DFT results

| Compound | Case | Functional | Remark | Result |
|---|---|---|---|---|
| α-cristobalite SiO2(101) with a single-silanol density of 4.9 nm⁻² | band of the bend of OH bonded to Hf and Si (mixed with the bend of OH bonded to Hf; Hf-O stretch of OH bonded to Hf; the lower in wavenumber of 2 such; 2 modes per cell) at the reacting site before the step Hf-O-H* + SiMe3(NMe2) → Hf-O-SiMe3* + HNMe2 (earlier: HfCl4 binds at O-H and loses Cl as HCl, then H2O replaces the grafted group's Cl with OH, releasing HCl (three times)), supercell cross-section 1.6 nm² | r²SCAN+rVV10 | such values missed their lab check in r2SCAN+rVV10; less sure, as it couples to atoms that were held | intensity-weighted mean harmonic frequency 534 cm-1; ω_harm (D in place of H) 423 cm-1 |
| clean Si(001)-(2×1) surface | gain peak (mostly the antisymmetric stretch of H bonded to Si and Sn) in the infrared difference spectrum (after less before, reacting groups only, field normal to the surface, 20 cm-1 line width) of the step SnH4(g) → SnH3* + H* (at neighbouring atoms of two dimers in one row (bare Si and bare Ge)), supercell cross-section 2.4 nm² | r²SCAN+rVV10 | the product may have lower forms | harm. freq. 1394 cm-1 |
| β-Si3N4(0001) covered with NH2 (6.0 nm⁻²) and NH (6.0 nm⁻²) | band of the rock of CH2 bonded to C and N (mixed with the rock of CH3 bonded to C; one mode per cell) at the reacting site after the step N-H* + Hf(NEtMe)4 → N-Hf(NEtMe)3* + HNEtMe, supercell cross-section 1.5 nm² | GGA-PBEsol | such values missed their lab check in r2SCAN+rVV10; the product may have lower forms | harm. freq. 769 cm-1 |